Calculated properties

Task: estimate the PBEsol result for Mg2AuSn2 (P-4m2) (wavelength: 633, thickness: 10).
Answer: C*ab 6, flat-surface solar absorptance 31 %, luminous transmittance in daylight (10 nm film) 27 %, photon-energy span of the hyperbolic band 0.00 eV and difference in reflectivity between polarization directions at a wavelength of 633 nm 14 points